Simulation summary

bare Ru(0001), (1-ethyl-1,4-cyclohexadiene)(ethylbenzene)ruthenium adsorbed on a full inhibitor layer of bis(dimethylamino)dimethylsilane (bound by SiMe2(NMe2)2 → SiC6H17N2* + ½ H2; 1.9 per nm²), less one molecule per cell,, 1.57 nm² cell, gas at 10 Pa
functional: transition-state theory on optB88-vdW//r²SCAN+rVV10
remark: not checked against measurements; with estimated vibrations
log₁₀ of the equilibrium fractional surface coverage of the undissociated molecule at 250 °C, reactions excluded: -0.3

W(110) (clean surface), HfCl4 adsorbed on a full inhibitor layer of diethyl disulfide (bound by Et2S2 → 2 C2H5S*; 2.7 per nm²), less one molecule per cell,, surface cell area 1.48 nm², p = 10 Pa
functional: transition-state theory on r²SCAN+rVV10
remark: not checked against measurements; it binds more strongly between the inhibitors; with estimated vibrations
log₁₀ of the equilibrium fractional surface coverage of the undissociated molecule at 250 °C, reactions excluded: -7.5